Simulation summary

* Se4O9 [R-3]: DFT (LDA) (remark: doubtful: it includes the strain energy of another functional's geometry) formation energy -0.80 eV/atom
* YRu2P2 [I4/mmm]: DFT-r2SCAN formation energy -1.14 eV/atom
* GeGa2O4 [Ama2]: HSE06+BSE lowest direct exciton binding energy 0.692 eV, E_X (lowest bright state) 4.062 eV, BSE refractive index at 589 nm 2.091
* Y3Ru2Cu [P4/mmm]: DFT-PBEsol atomic volume 19.4 A^3/atom